Simulation summary

Cr3Si (Pm-3n), aluminum-for-silicon substitution, 1 out of 8
functional: PBE
density of states within about 0.4 eV of the Fermi level: 0.688 states/eV per atom